At the SG4 level, B$_4$Ti$_3$ in Immm, orthorhombic shows a theoretical electronic band gap of 0.00 eV.
According to DD-PBE0, O$_5$TeTi$_3$ in P31m, trigonal has a theoretical electronic band gap of 2.67 eV.
According to HSEsol+SOC, Al$_2$Mo$_2$Ti in P4/mbm, tetragonal has a theoretical electronic band gap of 0.00 eV.
According to HSE06 hybrid DFT, AsBi$_2$Hf$_2$Sb in P4mm, tetragonal has a theoretical electronic band gap of 0.00 eV.
According to TASK, BrHISc in R3m, rhombohedral has a theoretical electronic band gap of 2.85 eV.
At the PBEsol+DMFT level, L10 MnPd shows a theoretical electronic band gap of 0.00 eV.
At the GW (G0W0@HSE06) level, MgS$_2$Se$_2$Zn$_3$ in R3m, rhombohedral shows a theoretical electronic band gap of 3.23 eV.
According to HISS, CuIr$_2$Sc$_3$ in P4/mmm, tetragonal has a theoretical electronic band gap of 0.00 eV.
At the r²SCAN+rVV10 level, Au$_4$Mg$_2$Ni in I4/mmm, tetragonal shows a theoretical electronic band gap of 0.00 eV.
According to HSE06 hybrid DFT, AsCuLi$_2$S$_4$ in I$\bar{4}$2m, tetragonal has a theoretical electronic band gap of 2.22 eV.
At the HSEsol level, B$_2$CSe in I$\bar{4}$2d, tetragonal (in the B$_2$CS lattice) shows a theoretical electronic band gap of 1.43 eV.
According to DD-PBE0, SrCaNBr in P63mc (on the lattice of SrCaNI) has a theoretical electronic band gap of 3.32 eV.
According to B1WC, AsGa$_3$P$_2$ in Imm2, orthorhombic (in the Al$_3$P$_2$As lattice) has a theoretical electronic band gap of 2.12 eV.
According to HSE06 hybrid DFT, BiCu$_2$LaO$_2$Te$_2$ in P4mm, tetragonal has a theoretical electronic band gap of 0.68 eV.
At the r2SCAN meta-GGA level, Ag$_2$CCs$_2$Si$_3$ in Pmm2, orthorhombic shows a theoretical electronic band gap of 1.13 eV.
According to DFT (PBEsol), AlN$_2$Sc in R3m, rhombohedral has a theoretical electronic band gap of 2.68 eV.
According to rev-vdW-DF2, F$_8$SrY$_2$ in C2/m, monoclinic (under uniaxial strain of -1.5% in the [001] direction, other dimensions fixed) has a theoretical electronic band gap of 7.05 eV.
At the AM05 level, AlHfIr$_2$ in Fm$\bar{3}$m, cubic shows a theoretical electronic band gap of 0.00 eV.
At the DFT-LDA level, Co$_2$LaMn$_2$P$_4$Y in C222, orthorhombic shows a theoretical electronic band gap of 0.00 eV.
At the HSE06 hybrid DFT level, In$_2$LaO$_6$Sc in R$\bar{3}$, rhombohedral ([11$\bar{2}$0] axis strained uniaxially by +1.6%) shows a theoretical electronic band gap of 4.33 eV.
According to r²SCANh, BaFSbSr in P4/nmm, tetragonal (in the BaSrBiF lattice) has a theoretical electronic band gap of 1.68 eV.
At the HISS level, AlCaGe$_2$In in P3m1, trigonal (in the SrInAlGe$_2$ lattice) shows a theoretical electronic band gap of 0.00 eV.
At the HSE06 hybrid DFT level, AgPd$_5$ in P4/mmm, tetragonal shows a theoretical electronic band gap of 0.00 eV.
According to PBEsol+SOC, delta-AuSn in P63/mmc (-1.2% biaxial strain in the (0001) plane) has a theoretical electronic band gap of 0.00 eV. As measured, unstrained AuSn (B8_1, P63/mmc) has a band gap of 0 eV (a metal, no gap).
At the r2SCAN meta-GGA level, Cu$_4$Ti$_3$Zr in P4mm, tetragonal (in the ZrTi$_3$Au$_4$ lattice) shows a theoretical electronic band gap of 0.00 eV.
According to evGW0@r²SCAN, B$_2$Ba$_2$CdO$_6$ in C2/m, monoclinic ([010] axis strained uniaxially by +2%) has a theoretical electronic band gap of 5.63 eV.
According to SCAN, PdAuNiSn2 in P3m1 (+0.5% biaxial strain in the (10-10) plane) has a theoretical electronic band gap of 0.00 eV.
According to rMGGAC, RbTaF3 in Pm-3m (-2.25% biaxial strain in the (001) plane) has a theoretical electronic band gap of 0.00 eV.
According to HSE06 hybrid DFT, Ba$_2$BrN in R$\bar{3}$m, rhombohedral has a theoretical electronic band gap of 1.90 eV.
At the DFT (PBEsol) level, CdSeTeZn in I2$_1$2$_1$2$_1$, orthorhombic (at 6 GPa) shows a theoretical electronic band gap of 0.85 eV.
At the r²SCAN+D3(BJ) level, W4S3Se5 in P3m1 (-1.2% biaxial strain in the (0001) plane) shows a theoretical electronic band gap of 0.72 eV.
At the HSE06 hybrid DFT level, C$_4$Nb$_2$TaV in Pmm2, orthorhombic (in the TiNb$_2$TaC$_4$ lattice) shows a theoretical electronic band gap of 0.00 eV.